Simulation summary

- otherwise H-covered 3C-SiC(001)-2×1, reaction GeH4(g) → GeH3* + H* (dissociative adsorption) at the two atoms of one dimer (bare Si and bare Si), 1.52 nm² slab cell: r2SCAN+rVV10 d_Ge-Si (new bond, final state) 2.40 angstrom, d_H-Si (new bond, final state) 1.49 angstrom